First-principles data

OsSbP (space group No. 14) / r2SCAN / mass density: 10.52 g/cm³ / energy relative to competing phases: 78 meV per atom / cohesive energy: 4.91 eV/atom
NbZnB4 (space group Immm) / r2SCAN / mass density: 6.04 g/cm³ / cohesive energy: 5.63 eV/atom / density of states at the Fermi level: 0.244 per eV per atom
ScCoAl$_5$ (space group No. 123) / PBE / mass density: 3.49 g/cm³ / energy relative to competing phases: -8 meV per atom / cohesive energy: 4.24 eV/atom / density of states at the Fermi level: 0.33 per eV per atom
NbMoSe (space group No. 129) / r2SCAN+D4 / mass density: 7.99 g/cm³ / density of states at the Fermi level: 0.564 per eV per atom
Hg$_3$TiSe$_2$F$_6$ (space group No. 164) / r2SCAN+D4 / mass density: 6.58 g/cm³ / energy relative to competing phases: -41 meV per atom
In$_2$AsP$_3$O$_{12}$ (space group No. 173) / r2SCAN / mass density: 4.10 g/cm³ / energy relative to competing phases: -20 meV per atom / cohesive energy: 5.03 eV/atom
Ba2CaTi3O9 (space group Amm2) / r2SCAN / mass density: 5.33 g/cm³ / energy relative to competing phases: 24 meV per atom / cohesive energy: 6.45 eV/atom
CsBrCl$_4$ (space group No. 14) / r2SCAN+rVV10 / mass density: 3.12 g/cm³ / cohesive energy: 2.16 eV/atom